First-principles data

* TiNbF6 (Fm-3m): SevenNet-0 (machine-learned potential) frequency of the lowest Γ-point optical mode (negative values denote imaginary frequencies) -38.55 cm⁻¹